SevenNet-l3i5 (machine-learned potential) run on Cd2SSe (Pmmn), (100) surface, 5.8 Å film finished: E_surf = 0.6 J/m2
HISS run on Ga4AlSb5 (I-4), (100) surface, 19.4 Å film (remark: doubtful: it includes the strain energy of another functional's geometry) finished: E_surf = 0.9 J/m2
PET-MAD-S 1.6 (machine-learned potential) run on Ba2Pt2In (#15), (010) slab, 6.2 Å thick film finished: E_surf = 0.8 J/m2
HSE03 run on La2PtSi2 (#12), (010) slab, 6.4 Å thick film (remark: doubtful: it includes the strain energy of another functional's geometry) finished: E_surf = 1.4 J/m2
HSE run on Cs2SnCl4Br2 (#139), (100) slab, 3.8 Å thick film finished: E_surf = 0.1 J/m2
rSCAN run on VSn (#139), (001) slab, 7.4 Å thick film (remark: doubtful: it includes the strain energy of another functional's geometry) finished: E_surf = 0.7 J/m2
PET-OMat-S (machine-learned potential) run on Ca5Zn4Ga (#123), (101) slab, 14.2 Å thick film finished: E_surf = 0.7 J/m2
EAM (force field) run on AgCuAl3 (#107), (110) slab, 4.0 Å thick film finished: E_surf = 1.2 J/m2
HSEsol run on CaAuAl2 (#63), (001) slab, 10.5 Å thick film (remark: doubtful: it includes the strain energy of another functional's geometry) finished: E_surf = 1.5 J/m2
MS2 run on CaMgGa2 (#225), (110) slab, 4.9 Å thick film finished: E_surf = 0.7 J/m2
HISS run on CoPdNi (#12), (100) slab, 15.9 Å thick film (remark: doubtful: it includes the strain energy of another functional's geometry) finished: E_surf = 1.3 J/m2
LDA run on NaCl-type gallium monotelluride, (001) slab, 17.4 Å thick film (remark: doubtful: it includes the strain energy of another functional's geometry) finished: E_surf = 0.5 J/m2
r²SCAN run on Ca2MgSe3 (Immm), (100) surface, 4.0 Å film finished: E_surf = 0.7 J/m2
GGA-PBEsol run on Ta5Mo (#123), (110) slab, 6.9 Å thick film finished: E_surf = 2.7 J/m2
LDA run on NiSnSb (#166), (0001) slab, 7.0 Å thick film finished: E_surf = 0.6 J/m2
LDA run on TaPt (#129), (110) slab, 14.2 Å thick film (remark: doubtful: it includes the strain energy of another functional's geometry) finished: E_surf = 2.6 J/m2
HSE run on Co2ZnSi (#123), (110) slab, 15.2 Å thick film (remark: doubtful: it includes the strain energy of another functional's geometry) finished: E_surf = 2.0 J/m2
HSE12 run on Po (R-3m), (11-20) surface, 11.9 Å film (remark: doubtful: it includes the strain energy of another functional's geometry) finished: E_surf = 0.4 J/m2
r2SCAN+rVV10+SOC run on In2AlAs3 (Cmc21), (110) surface, 4.1 Å film (remark: doubtful: it includes the strain energy of another functional's geometry) finished: E_surf = 0.6 J/m2
AM05 run on PtAuSn4 (#123), (101) slab, 11.4 Å thick film (remark: doubtful: it includes the strain energy of another functional's geometry) finished: E_surf = 0.6 J/m2
GGA-PBEsol run on TiNb4Mo5 (#123), (110) slab, 9.0 Å thick film finished: E_surf = 2.7 J/m2
PET-OMat-S (machine-learned potential) run on Co4AgAl5 (P4/mmm), (110) surface, 4.0 Å film finished: E_surf = 1.8 J/m2
PET-OMat-S (machine-learned potential) run on Ta6Al7 (#166), (10-11) slab, 8.7 Å thick film finished: E_surf = 1.9 J/m2
LDA run on HfTi2N2 (Immm), (100) surface, 9.3 Å film (remark: doubtful: it includes the strain energy of another functional's geometry) finished: E_surf = 3.4 J/m2